Simulation summary

A sheet of Sb4SeTe5 (space group C2/m) (1 layer) was studied in HSE06@PBE, where its theoretical minimum direct energy gap equals 1.219 eV.

CoCuGa₃ (space group P3m1) was studied in SevenNet-0 (machine-learned potential), where its E_form equals -0.22 eV per atom.

Ge substituting for N in WN2 (space group Fd-3m) (1 in 16) was studied in DFT (PBEsol) (remark: doubtful), where its theoretical width of the largest electronic gap close to E_F equals 0.474 eV.

Ni₃ZnPt₂ (space group C2/m) was studied in DFT (PBE), where its magnetic moment equals 0.27 μB/atom.

Within PBEsol+D3, the (11-20) face of ordered Mg₀.₂Cd₀.₈Se (space group R3m) (thickness t = 6.5 Å) is found to have a CBM depth below vacuum of 3.91 eV.

Within r2SCAN+rVV10, vanadium incorporated on the tungsten sublattice in ordered W₀.₅Mo₀.₅Te₂ (space group Cm) (1 in every 6 substituted) (remark: doubtful: it includes the strain energy of another functional's geometry) is found to have a substitution energy E_sub of -0.62 eV.

Within DFT (PBE), the (11-20) face of Li₂CdSiGe₂ (space group R3m) (thickness t = 4.3 Å) is found to have a mean nearest-neighbour distance of 2.543 angstrom, a slab thickness between the outermost nuclei of 2.953 angstrom and a shortest interatomic distance of 2.389 angstrom.

Cd substituting for In in InGaO3 (space group R3c) (25% Cd) was studied in DFT (PBEsol), where its net magnetic moment of the simulation cell (spin only) equals 0.998 Bohr magnetons and its largest on-site spin moment equals 0.130 Bohr magnetons.

ordered Hf₀.₅Zr₀.₅WN₂O₂ (space group Cm) was studied in MACE-MPA-0+D3(BJ) (machine-learned potential), where its ω_max(Γ) of the simulation cell equals 852.0 cm^-1 and its mixing enthalpy with respect to C2/m ZrWN₂O₂ and C2/m HfWN₂O₂ equals 1.414 meV/atom.

Within HSE06@PBE, the (11-20) face of GaAl₂P₃ (space group P3m1) (thickness t = 5.8 Å) is found to have a theoretical minimum direct energy gap of 1.284 eV.

Within DFT (PBEsol), Cd6Te5Se (space group Cm) is found to have an average bond length from Te to its 4 closest atoms of 2.806 angstrom.

Al₂CO (space group P-6m2) was studied in DFT-LDA, where its lattice constant a equals 3.426 angstrom, its c equals 4.038 angstrom, its crystallographic density D_x equals 3.316 g/cc, its mean nearest-neighbour distance equals 1.978 angstrom and its shortest interatomic distance equals 1.978 angstrom. When Al2CO (wurtzite type, P63mc) is measured, the density is 3.09 g/cm³ (X-ray density, x-ray diffraction).

A neutral Sn vacancy in Sn3Ge5 (space group P-43m) (32-atom cell, Ge-rich) was studied in PET-OMAD-S (machine-learned potential), where its E_form equals 2.13 eV.

A free-standing 2D crystal of TiSe₂ was studied in r2SCAN+rVV10, where its vacuum work function equals 5.41 eV.

Within DFT-LDA, Bi substituting for Ge (next to 2 Ge, 4 Ni and 2 Pd) in PdNi3Ge2Si2 (space group Pm) (25% Bi) is found to have a density of states within about 0.4 eV of the Fermi energy of 0.372 states/eV per atom.

Tantalum incorporated on the silicon sublattice in ordered Si₀.₅Ge₀.₅ (space group Pmma) (1 in every 16 substituted) was studied in revPBE, where its theoretical gap between the highest occupied and lowest unoccupied levels equals 0.000 eV.

Within DFT (PBEsol), manganese incorporated on the chromium sublattice in BaCr₂As₂ (space group I4/mmm) (1 in every 10 substituted) (remark: not the ground state) is found to have a density of states within about 0.4 eV of the Fermi energy of 0.885 states/eV per atom, a spin polarization around the Fermi energy of 3.73 %, a net magnetic moment of the simulation cell (spin only) of 18.15 Bohr magnetons and a largest on-site spin moment of 2.269 Bohr magnetons.

Within DFT-LDA, a free-standing 2D crystal of HfSSe (space group P2₁/m) (1L) is found to have an IP of 5.94 eV.

Within DFT (PBE), YSc₃AlN₅ (space group Imm2) is found to have a theoretical width of the largest electronic gap close to E_F of 0.261 eV and a theoretical gap between the highest occupied and lowest unoccupied levels of 0.261 eV.

Ti₂Pt₂SnPb (space group P-4m2) was studied in DFT (PBEsol), where its theoretical VBM–CBM gap equals 0.77 eV.

Within DFT (PBE), the (110) face of chalcopyrite In₀.₅Ga₀.₅P (thickness t = 8.0 Å) is found to have a CBM depth below vacuum of 3.98 eV.

Within WC, the (001) face of Cd (space group I4/mmm) (thickness t = 7.2 Å) (remark: doubtful: it includes the strain energy of another functional's geometry) is found to have a surface energy σ of 0.91 J/m2. Experimentally, Cd (phase not stated) has a mean surface energy of 0.675 J/m² (563 to 573 K).

Neutral molybdenum on the tungsten site (site 1 of 2) in a sheet of W₂MoS₆ (supercell of 27 atoms) was studied in DFT-LDA, where its theoretical width of the largest electronic gap close to E_F equals 1.861 eV and its theoretical gap between the highest occupied and lowest unoccupied levels equals 1.861 eV.

Within DFT (PBEsol), Ti (space group Fm-3m) is found to have a density of states within about 0.2 eV of the Fermi energy of 1.724 states/eV per atom and a mean Fermi velocity ⟨v_F⟩ of 3.391 10⁵ m/s.

Pb substituting for Ga in In3GaAlN5 (space group R3m) (1 in 4) was studied in PBE+D3 (remark: doubtful: the moment doesn't fit the electron count, so bands are partly filled on this k-mesh), where its theoretical gap between the highest occupied and lowest unoccupied levels equals 0.000 eV.

HfWVIrO₈ (space group Pmmm) was studied in DFT (PBEsol), where its magnetic moment equals 0.18 μB/atom.

Within DFT (PBEsol), the (010) face of In₃Al₂GaN₆ (space group Cm) (thickness t = 5.0 Å) is found to have a CBM depth below vacuum of 4.49 eV.

The (10-10) surface of InAlO3 (space group P63/mmc) (5.6 Å film) was studied in DFT (PBEsol), where its IP equals 6.07 eV.

A sheet of HfTiS2Se2 (space group P2/m) (2 layers) was studied in PBE+D3(BJ) (remark: doubtful), where its density of states within about 0.2 eV of the Fermi energy equals 0.104 states/eV per atom.

Within r2SCAN+rVV10, Au substituting for Os in A15 Mo3Os (space group Pm-3n) (1 in 8) (remark: doubtful: it includes the strain energy of another functional's geometry) is found to have a substitution energy E_sub of 0.86 eV.

The (100) surface of BVS4 (space group I-4) (10.1 Å film) was studied in DFT (PBEsol), where its CBM depth below vacuum equals 5.14 eV.

Within DFT (PBE), ordered CdS₀.₇₅Se₀.₂₅ (space group Amm2) is found to have a crystallographic density D_x of 4.819 g/cc, a mean nearest-neighbour distance of 2.580 angstrom, a lattice constant a of 4.237 angstrom, a unit-cell edge length b of 8.479 angstrom, a c of 11.99 angstrom and an average bond length from Cd to its 4 closest atoms of 2.596 angstrom.